HISS predicts that defect complex V_O + 2 H near the heterointerface of an amorphous SiO<sub>2</sub> film on amorphous InGaZnO<sub>4</sub> (0.7 Å into the amorphous InGaZnO4 from interface 2) (remark: one site in one model; the passivant doesn't stay bonded at the defect; includes a wider rearrangement of the stack; an unsure charge correction; its depth differs with its charge; the same calculation in HSE06 missed its lab check) has an E<sub>t</sub> − E<sub>v</sub> (+4/+2), a-InGaZnO<sub>4</sub> of 3.32 eV. HSE06 predicts that O vacancy near the amorphous Al<sub>2</sub>O<sub>3</sub>/amorphous InGaZnO<sub>4</sub> interface (1.6 Å into the amorphous InGaZnO4 from interface 2) (remark: one site in one model; a metastable level; the glass itself may hold the carrier; includes a wider rearrangement of the stack; this method missed its lab check) has an E<sub>t</sub> − E<sub>v</sub> (+1/0), a-InGaZnO<sub>4</sub> of 2.23 eV.